NaRu$_4$O$_8$ (I4/m) by phonons alone in PBEsol, at 300 K → mean free path of electrons at 300 K 1.7 nm
NiCr$_2$TiO$_6$ (R3) by r2SCAN+U → energy of formation -2.41 eV/atom
NaY2NbO6 (R3) by r2SCANh → volume 13.4 Å³/atom
Sr$_2$NbO$_3$N (I4mm) by r2SCANh → energy of formation -2.65 eV/atom
Rb$_4$MnSe$_3$ (Cc) by r2SCAN → volume 43.2 Å³/atom
CeY$_2$Pt$_3$ (Cmcm) by r2SCAN (remark: the magnetic order is undecided) → net moment 0.00 μB/atom
RbNaHfF$_6$ (Cmcm) by r2SCAN → theoretical band gap 7.80 eV
NaYSe$_2$ (R$\bar{3}$m) by r2SCAN → volume 25.6 Å³/atom